Computed values

SrPb2Te3 (C2/m, No. 12), tin replacing lead, 1 of 10 replaced | r²SCAN | energy of substitution 0.59 eV
GeAsSe (C2/m, No. 12), 2D sheet, 1-layer-thick film | HISS | ionization energy 5.44 eV
In4GaTe3Se2 (R3m) | HSE (remark: doubtful: it includes the strain energy of another functional's geometry) | formation enthalpy -0.36 eV per atom
Na6MgSn2 (C2/m, No. 12), (001)-oriented surface, 9.2 Å thick film | HSE | calculated band gap 0.27 eV